IrF* + * → Ir* + F* on Ir(211), with * a surface site by r2SCAN+rVV10//rev-vdW-DF2 (remark: the same calculation in rev-vdW-DF2 missed its lab check) → activation energy from the adsorbed reactant 0.81 eV
elementary step MoO2Cl* + * → MoO2* + Cl* on Mo5Si3(110) with Si termination by r2SCAN+rVV10//rev-vdW-DF2 (remark: the same calculation in rev-vdW-DF2 missed its lab check; the saddle is mainly another motion than the bond's breaking) → activation energy from the adsorbed reactant 0.84 eV
the reaction CH3N* → CH3* + N* on Mo(321) by rev-vdW-DF2 (remark: this method missed its lab check) → activation energy from the adsorbed reactant 1.47 eV
cyclo[CH2CH2CH2CH2CH2]* → cyclo[CH2CH2CH2CH2CH]* + H* on Al/Rh-terminated RhAl(110) by r2SCAN+rVV10//rev-vdW-DF2 (remark: the same calculation in rev-vdW-DF2 missed its lab check) → activation energy from the adsorbed reactant 0.90 eV, ETS relative to the gas-phase reactant 0.20 eV
dissociation of adsorbed CH3CHCH into adsorbed CH2CHCH and H on the Al/Ni-terminated NiAl(110) surface by optB88-vdW//rev-vdW-DF2 (remark: the same calculation in rev-vdW-DF2 missed its lab check) → activation energy from the adsorbed reactant 1.36 eV
SiH3OC(CH3)(CHC(CH3)(O))* → acac* + SiH3* on the Si-terminated PtSi(011) surface (b < a < c), acac: acetylacetonate by RPBE//rev-vdW-DF2 (remark: a lower, chelated state may have been missed; the saddle is mainly another motion than the bond's breaking) → activation energy from the adsorbed reactant 0.93 eV
*CHCHCHCHCHO → *CHCHCCHCHO + *H over Ru(0001) by RPBE//rev-vdW-DF2 → activation energy from the adsorbed reactant 0.35 eV
breakdown of Al(C2H5)2Br already adsorbed on Al/Sc-terminated Al3Sc(111) into Al(C2H5)Br* and C2H5* by RPBE//rev-vdW-DF2 → activation energy from the adsorbed reactant 0.61 eV, ETS relative to the gas-phase reactant 0.09 eV
breakdown of CH3CH(CH3)NCHCH already adsorbed on Ni/Si-terminated NiSi(111) into CH3CH(CH3)N* and C2H2* by rev-vdW-DF2 (remark: this method missed its lab check; the surface itself rearranges) → activation energy from the adsorbed reactant 1.34 eV
dissociation of CH3* into CH2* and H* on the Si-terminated TiSi(210) surface (lattice parameters b < c < a) by r2SCAN+rVV10//rev-vdW-DF2 (remark: the same calculation in rev-vdW-DF2 missed its lab check) → activation energy from the adsorbed reactant 0.96 eV
CH3C* → CH3* + C* on N/Ti-terminated TiN(100) by optB88-vdW//rev-vdW-DF2 (remark: the same calculation in rev-vdW-DF2 missed its lab check) → activation energy from the adsorbed reactant 1.58 eV
CH2CH* dissociation to CH2C* and H* on the Mo/N termination of β-Mo2N(001) by rev-vdW-DF2 (remark: this method missed its lab check) → activation energy from the adsorbed reactant 0.10 eV
dissociation of adsorbed CH3Cl into adsorbed CH3 and Cl on the Al/Ir-terminated IrAl(110) surface by r2SCAN+rVV10//rev-vdW-DF2 (remark: the same calculation in rev-vdW-DF2 missed its lab check) → activation energy from the adsorbed reactant 0.88 eV, ETS relative to the gas-phase reactant 0.31 eV
C2H4* dissociation to 2 CH2* on the Si termination of CoSi2(111) by rev-vdW-DF2 (remark: this method missed its lab check; the barrier may be too low, as DFT didn't follow the whole path) → activation energy from the adsorbed reactant 0.70 eV, ETS relative to the gas-phase reactant -0.06 eV
reaction SiCl* → Cl* + Si* on Si-terminated hexagonal MoSi2(10-11) by rev-vdW-DF2 (remark: this method missed its lab check) → activation energy from the adsorbed reactant 0.68 eV
*CH3N → *CH2N + *H over Ni(111) by optB88-vdW//rev-vdW-DF2 (remark: the same calculation in rev-vdW-DF2 missed its lab check) → activation energy from the adsorbed reactant 0.96 eV